First-principles data

amorphous Ga-Zn oxide (Ga:Zn = 1:5), O atom (of a hydroxyl; neighbours Zn at 2.06 Å (which has 4 O), Zn at 2.14 Å (5 O), Ga at 2.15 Å (5 O); H at 0.970 Å; 0.97 Å from the defect) at interstitial H (charge +1; as a hydroxyl; nearest metals Zn at 2.5 Å, Zn at 2.5 Å, Ga at 2.7 Å, Zn at 2.9 Å and Zn at 3.3 Å); HSE06 on r2SCAN geometries (remark: such values missed their lab check; a learned potential made the glass); ¹⁷O QCC (C_Q): -6.58 MHz; electric field gradient asymmetry parameter: 0.36
monoclinic HfO2 (P21/c), Ti on Hf's site next to interstitial Li, charge 0, spin 1/2, about C1 symmetry, nucleus: Li with 5 O at 1.86 to 2.10 Å, 1 Ti at 2.31 Å and 1 Hf at 2.66 Å, part of the defect, 2.31 Å from the atom with the most spin; HSE06; p-projected spin magnetization within the atom's PAW sphere: 0.003 electrons
gas-phase addition Mo((CH3)3CN)2Cl2 + NH3 → Mo((CH3)3CNH)((CH3)3CN)(NH2)Cl2; ωB97M-V//ωB97X-D3(BJ); Eckart tunneling coefficient of the highest-lying transition state at 100 °C: 6.4; Eckart tunneling coefficient of the highest-lying transition state at 200 °C: 2.8; Eckart tunneling coefficient of the highest-lying transition state at 300 °C: 2; Eckart tunneling coefficient of the highest-lying transition state at 400 °C: 1.6
amorphous In-Ga-Zn-O (In:Ga:Zn = 5:1:6), O atom (bonded to 3 In and 1 Ga; 2.61 Å from the defect) at an O vacancy holding one H (charge -1; as H on metal; the missing O was bonded to 2 In and 1 Ga; nearest metals Ga at 1.6 Å, In at 1.7 Å, In at 2.4 Å, Zn at 3.3 Å and Zn at 3.7 Å); r²SCAN (remark: such values missed their lab check; a learned potential made the glass; it may ionize in a larger cell; metals trap two of the electrons, and in HSE06 such forms are almost never as stable as charge +1); ¹⁷O QCC (C_Q): -3.53 MHz; electric field gradient asymmetry parameter: 0.78
(101)-oriented alpha-cristobalite SiO$_2$ with 4.9 Q3 Si-OH surface sites per nm², band of the O-H stretch of OH bonded to Ru and Si (one mode per cell) at the reacting site after the step O-Ru(C5H5)* + HCOOH → O-Ru(O2CH)* + CpH (earlier: RuCp2 binds at O-H and loses Cp as CpH), 1.6 nm² surface cell; GGA-PBEsol (remark: not checked against measurements; the product may have lower forms); infrared intensity I$_⊥$ (per cell, field perpendicular to the surface plane): 29 km/mol
4H-SiC(0001) slab whose top Si atoms each carry one H, after adsorbing 12.2 H per nm², 0.98 nm² supercell; r2SCAN+rVV10 (remark: a rebuilt layer, which a real surface needn't reach; on the hexagonally stacked one of this polytype's two terraces; this method missed its lab check on level shifts); highest occupied energy level in the top half of the slab with respect to vacuum: -5.90 eV; LUMO level of the upper half of the slab relative to vacuum: -2.81 eV
intermediate state in In-N bond cleavage by H$_3$PO$_4$(aq) in InN modeled as the cluster In(OH)F(H$_2$O)-NHIn(OH)$_2$(H$_2$O), 3 further explicit waters, etchant at 1 mol/L, a path on which the metal first binds the new group; at this point: with the bond whole and a new group other than water on the metal; B3LYP-D4/C-PCM; In–N(leaving group) distance: 2.182 angstrom
Zn_Zr defect 1.1 Å beneath the Si-terminated (021) surface of ZrSi$_2$, axes c < a < b, Zn relaxes off the site; rev-vdW-DF2 (remark: this method missed its lab check on pure metals); Zn-for-Zr substitution energy vs. solid zinc and zirconium: 2.81 eV; ΔE$_{seg}$ (this site minus the equivalent site at 4.6 Å depth): -1.20 eV
aluminum nitride, O incorporated on the N sublattice neighboring Si incorporated on the Al sublattice, charge -1, spin 1/2, about Cs symmetry, nucleus: Al with 4 N at 1.88 to 1.90 Å, 3.26 Å from the atom with the most spin, mean of 2 alike; HSE06; e²qQ/h of ²⁷Al: 2.22 MHz; asymmetry parameter η: 0.53; Voronoi spin population of the atom: 0.011 electrons; atomic s spin population ρ$_s$ (PAW sphere): 0.003 electrons; p-projected spin magnetization within the atom's PAW sphere: 0.004 electrons; d-projected spin magnetization within the atom's PAW sphere: 0.001 electrons
amorphous InGaZnO4 of low density (5.53 g/cm³), O atom (neighbours Ga at 1.80 Å (which has 4 O), In at 2.13 Å (5 O), In at 2.20 Å (5 O); 2.74 Å from the defect) at an O vacancy (charge 0; the missing O was bonded to 2 In and 2 Ga; nearest metals Ga at 1.8 Å, In at 1.9 Å, Ga at 2.4 Å, In at 2.6 Å and Ga at 3.4 Å); r²SCAN (remark: such values missed their lab check; a learned potential made the glass; the sign means little, as η is near 1); ¹⁷O QCC (C_Q): 5.46 MHz; electric field gradient asymmetry parameter: 0.87
nickel monoaluminide (Pm$\bar{3}$m), copper atoms randomly occupying nickel lattice sites, 24% of Ni sites, equivalent to 11.8 per 100 total lattice sites; GGA-PBEsol; D$_{calc}$: 6.03 g/cm^3; ΔV/V$_0$ vs. the defect-free crystal with equal site count (uncertainty ≥ 0.5 percentage points): 2.4 %
I/InP(110) with 4.1 I atoms nm⁻² adsorbed on the originally clean surface, 1.47 nm² supercell; r2SCAN+rVV10 (remark: a rebuilt layer, which a real surface needn't reach); total number of ruptured back bonds in the cell: 3
reactant complex of the gas-phase oxidative addition Ir(Me-amd)(CO)2 + CH3CH2I → Ir(Me-amd)(C2H5)I(CO)2, singlet; Me-amd: N,N'-dimethylacetamidinate; ωB97M-V//ωB97X-D3(BJ) (remark: not checked against measurements); enthalpy minus the summed enthalpies of the isolated reactants, all at 298 K: -28.3 kJ mol⁻¹
balanced reaction 5 TiCl$_4$ + 13 SiH$_3$N(CH$_3$)$_2$ → Ti$_5$Si$_3$ + 13 CH$_3$NCH$_2$ + 10 SiCl$_2$ + 26 H$_2$ (solid Ti$_5$Si$_3$, all other species gaseous); rev-vdW-DF2 (remark: this method missed its lab check, putting depositions too far uphill); ZPE-uncorrected reaction energy (electronic energies only): 34.50 eV; reaction free energy at 200 °C with each gas at 1 bar: 11.69 eV; reaction free energy at 300 °C with each gas at 1 bar: 7.67 eV; reaction free energy at 400 °C with each gas at 1 bar: 3.61 eV
aluminum fluoride, knocked-on aluminum atom, α-AlF$_3$, CN = 6 (F), 176 atoms, 0 K, knock-on along the Miller–Bravais direction [-0.73 1 -0.27 0.68], 43° from the closest bond, miss distance 0.8 Å to the F atom 3.6 Å in front, one MD run with 29.7 eV PKA energy; r²SCAN (remark: not checked against measurements); E$_{stored}$ (relaxed defect configuration): 6.52 eV
heavily tin-doped InAs (F-43m, 1.1×10²¹ dopant atoms/cm³ on 6.25% of the arsenic sites), regular array of uncharged dopant atoms, r2SCAN+rVV10-optimized cell of the undoped host, spin-orbit effects omitted; HSE06 on r2SCAN geometries (remark: this method missed its lab check; the mass is rough, as the band is strongly mixed); hole optical mass: 0.459 mₑ; unscreened free-carrier plasma energy: 1.83 eV
the reaction C2H5* → C2H4* + H* on Hf/N-terminated HfN(100); optB88-vdW//rev-vdW-DF2 (remark: the same calculation in rev-vdW-DF2 missed its lab check); barrier height from the adsorbed reactant to the transition state: 1.09 eV
clean m-ZrO$_2$($\bar{1}$11), C atom (in CH3S; bonded to 3 H and S) of reacted MeSH (split into CH3S (on Zr) and H (on O)), θ = 0.75 nm⁻²; r2SCAN on r2SCAN+rVV10 geometries (remark: other products may be lower); C Bader charge (ground state): -0.19 e; Bader charge of C with the core hole (hole charge included): -1.16 e; change in adsorbate Bader electron population from the ground state to the core-hole state (overestimates electron transfer): 0.24
single Ta adatom at a close-packed step of fcc Co(100); r2SCAN+rVV10 (remark: the adatom is metastable, as it's lower once it enters or rearranges the surface); energy at the lower step edge relative to the terrace: -0.942 eV
a-In-Ga-O (cation ratio In:Ga = 1:2), O atom (bonded to 1 In and 2 Ga; 3.65 Å from the defect) at an O vacancy (charge +2; the missing O was bonded to 3 Ga; nearest metals Ga at 2.2 Å, Ga at 2.6 Å, Ga at 2.6 Å, Ga at 3.1 Å and Ga at 3.2 Å); r²SCAN (remark: such values missed their lab check; a learned potential made the glass; includes a lasting rearrangement of the glass; the sign means little, as η is near 1); ¹⁷O QCC (C_Q): -5.64 MHz; electric field gradient asymmetry parameter: 0.90
2H-MoTe$_2$ (P63/mmc) doped on the Te site to Se/(Se + Te) = 6.25% (1.6×10²¹ cm⁻³), neutral dopants periodically arranged in the layered bulk, cell fixed to the undoped r2SCAN+rVV10 one, spin-orbit interaction omitted; HSE06 on r2SCAN+rVV10 geometries (remark: this method missed its lab check); calculated Δ(E$_C$ − E$_V$) on doping for the host-like band edges: -0.005 eV
gallium phosphide, O incorporated on the P sublattice neighboring O incorporated on the P sublattice, charge +2, atom: Ga with 2 O at 1.98 Å and 2 P at 2.43 Å, 2.0 Å from the defect; r2SCAN ΔSCF (remark: such values missed their lab check, which had only other elements; one k-point can split like atoms by about 0.3 eV); Ga 2p BE shift vs. pristine crystal: 1.29 eV; initial-state Ga 2p binding-energy shift with respect to the pristine crystal: 0.87 eV; final-state contribution to the Ga 2p core-level shift relative to the perfect crystal: 0.42 eV
Nb-doped In$_2$O$_3$ (Ia-3, 4.8×10²⁰ cm⁻³, 1.56% of In sites substituted), charge-neutral periodic doping, site bonded to 6 oxygen atoms, cell fixed to the undoped r2SCAN lattice, dopant site symmetry 2, no spin-orbit interaction; TASK on r2SCAN geometries (remark: not checked against measurements); free-electron count per dopant: 2
InAl$_3$P$_4$ (P$\bar{4}$3m), Ir incorporated on the Al sublattice, ordered alloy, elemental reference states for all atomic chemical potentials; HSE06 (remark: a hybrid suits this metal reservoir poorly; not checked against measurements); defect formation enthalpy with the Fermi energy at midgap: 2.48 eV; stable charge state q at midgap E$_F$: 0.00 e; defect formation energy ΔH$_D$,q (q = +2, E$_F$ = E$_V$): 1.42 eV; defect formation energy ΔH$_D$,q (q = +1, E$_F$ = E$_V$): 1.66 eV; defect formation energy ΔH$_D$,q (q = 0, E$_F$ = E$_V$): 2.48 eV; defect formation energy ΔH$_D$,q (q = -1, E$_F$ = E$_V$): 4.08 eV
amorphous In-Ga-Zn oxide (In:Ga:Zn = 2:3:1), O atom (bonded to 1 In and 2 Ga; 3.08 Å from the defect) at an O vacancy holding one H (charge +1; as H on metal; the missing O was bonded to 1 In and 2 Ga; nearest metals Ga at 1.8 Å, In at 2.2 Å, Ga at 2.5 Å, Ga at 3.4 Å and Ga at 3.8 Å); r²SCAN (remark: not checked against measurements; a learned potential made the glass; without the cell's charged background, about 0.2 eV higher per unit of positive charge; with the core hole its sign may differ); O 1s binding energy shift without final-state effects, relative to the O average in the defect-free film: 0.14 eV; initial-state contribution to the O 1s binding energy shift, referenced to the same atom with no defect present: -0.12 eV
amorphous In-Ga-Zn-O (In:Ga:Zn = 5:1:3), In atom (bonded to 6 O; 2.62 Å from the defect) at interstitial H (charge +1; as a hydroxyl; nearest metals Ga at 2.5 Å, In at 2.6 Å, In at 2.6 Å, In at 2.9 Å and In at 3.1 Å); LAK on r2SCAN geometries (remark: such values missed their lab check, which had only other elements; a learned potential made the glass); quadrupole coupling constant C_Q of ¹¹⁵In: -179 MHz
reaction Rh(C2H4)2(Cp)* + O* → Rh(C2H4)2* + cyclo[CH(O)CHCHCHCH]* on Rh(111) precovered with 5.1 O per nm², supercell area of 1.57 nm²; r2SCAN+rVV10//rev-vdW-DF2 (remark: the same calculation in rev-vdW-DF2 missed its lab check on clean surfaces' barriers; only an estimate, as no saddle converged; the slab's lower magnetic state isn't used); E$_{TS}$ − E$_{IS}$, with the reactants adsorbed separately as the initial state: 1.27 eV
dissociation of adsorbed WOF$_4$ into adsorbed WF$_4$ and O on H-covered, Si-terminated tetragonal WSi$_2$(112) (7.2 H nm⁻²), supercell area of 1.24 nm²; r2SCAN+rVV10//rev-vdW-DF2 (remark: the same calculation in rev-vdW-DF2 missed its lab check on clean surfaces' barriers; DFT didn't follow the whole path); barrier height from the adsorbed reactant to the transition state: 1.03 eV; transition-state energy relative to the gas-phase reactant: 0.44 eV
Si3N4 on the polar faces of Al0.25Ga0.75N, Al atom (bonded to 3 N at 1.76 to 1.89 Å; 2.2 Å from the defect's centre; 1.0 Å into the Al0.25Ga0.75N from the interface at the N face (000-1) of Al0.25Ga0.75N) at an N vacancy (charge +3; 3.3 Å into the Al0.25Ga0.75N from the interface at the N face (000-1) of Al0.25Ga0.75N) in a stack; r2SCAN ΔSCF on HSE06 geometries (remark: atoms' shifts narrowly missed their lab check; one small model of the interface; the frozen core made Al's shifts 12% off in test molecules; not converged with the cell's size); E$_B$(Al 2p, with defect) − E$_B$(Al 2p, same atom without defect): 1.08 eV
theta-alumina, Ga incorporated on the Al sublattice neighboring Hf incorporated on the Al sublattice, charge 0, spin 1/2, on the Al site with 4 O at a mean 1.77 Å and the Al site with 6 O at a mean 1.93 Å, about C1 symmetry, nucleus: Al with 6 O at 1.83 to 2.00 Å, 3.06 Å from the atom with the most spin; PBEsol on HSE06 geometries (remark: this charge is never the stable one; the isotropic part lacks core polarization); a$_{iso}$(²⁷Al): 60.6 MHz; axial part b of the aluminum-27 hyperfine interaction (A∥ = A$_{iso}$ + 2b): 1.38 MHz
H loss from SiH$_3$CH$_3$* to form SiH$_2$CH$_3$* and H* on the Si-terminated (111) facet of C54-type TiSi$_2$ already bearing 17.6 Ti adatoms per nm², supercell area of 1.36 nm²; optB88-vdW//rev-vdW-DF2 (remark: the same calculation in rev-vdW-DF2 missed its lab check on clean surfaces' barriers; the program warned about an electronic state; an adsorbed state may be short-lived); E$_a$,rev (from separately adsorbed products): 0.82 eV
PtAl2 (Fm-3m), fluorite-type structure, in compression along [111], other stresses relaxed; r²SCAN (remark: past the first instability in r2SCAN); compressive load per unit instantaneous area at 8% axial shortening: 11.9 GPa; compressive load per unit instantaneous area at 10% axial shortening: 14.9 GPa; compressive load per unit instantaneous area at 12% axial shortening: 18.1 GPa; compressive load per unit instantaneous area at 14% axial shortening: 21.2 GPa; compressive load per unit instantaneous area at 16% axial shortening: 24.2 GPa; compressive load per unit instantaneous area at 18% axial shortening: 27.1 GPa